DFT results

When RuOF2* → RuOF* + F* on Ru(0001) is calculated with harmonic transition-state theory on rev-vdW-DF2 (remark: this method missed its lab check on barriers), the log10 of the forward rate constant in s⁻¹ (200 °C) is 10.9, the log10 of the forward rate constant in s⁻¹ (300 °C) is 11.3, the log10 of the forward rate constant in s⁻¹ (400 °C) is 11.6, the log10 of the backward rate constant in s⁻¹ (300 °C, per site at unit coverages) is 9.0 and the log10 of the reaction probability per collision from the gas (300 °C) is 0.0.

When the etch step (*Si)2SiF2 + H2O(g) → (*Si)SiF2(OH) + *SiH (H2O breaking the Si-Si back bond; once the site has reacted with 1 HF) on (2×1)-reconstructed Si(100) carrying one H on every dimer atom (periodic surface cell, 1.18 nm² in area) is calculated with RPBE//r2SCAN+rVV10 (remark: not checked against measurements), the adsorption energy before reaction (negative if bound) is 0.17 eV and the reaction energy (from the separated reactants to the product) is -0.26 eV.

We ran RPBE//rev-vdW-DF2 on I overlayer of adatoms on Si-terminated TaSi2(10-12) (slab area 1.53 × 10⁻¹⁴ cm² per cell) (remark: not checked against measurements; the surface itself rearranges) and found that its mean formation energy per adsorbate (7.9 per nm², against I2(g)) is -0.65 eV.

We ran LC-ωPBE-D3(BJ)/SMD//B3LYP-D4 on the aqueous cleavage of the Sc-O bond of Sc(OH)2(H2O)-OSc(OH)2(H2O) (a cluster model of Sc2O3) by HF (3 further explicit waters, etchant at 1 mol/L, a path on which the metal first binds the new group) (remark: this method missed its lab check; the change with temperature is unreliable; the metal has fewer neighbors than in many solids, so may react far more easily than its film; the metal may hold too few waters; ωB97M-V's barriers on metals are below measured ones; forms with a further bridge, which can be much lower, were left out) and found that its log10 of the Eyring rate per bond in s⁻¹ (80 °C, 1 mol/L of etchant) is 4.9.